Calculations on monoclinic Pb2Sb2Te5 in Cm, #8 with DFT (PBEsol) yield a formation energy of -0.17 eV per atom. Calculations on monoclinic ordered In0.2Ga0.8Sb in Cm, #8 with DFT (PBEsol) yield a formation energy of -0.11 eV per atom. Calculations on trigonal ordered Mg0.5Cd0.5S0.5Se0.5 in P3m1, #156 (+3.6% uniaxial deformation along [11-20]) with PET-OMAD-S (machine-learned potential) yield an atomic volume of 25.6 Å^3/atom. Calculations on ZrHf4Nb3N8 in R3m (at 10 GPa) with optB88-vdW yield a density of electronic states g(E) within roughly 0.4 eV on either side of the Fermi level of 0.305 states/eV per atom.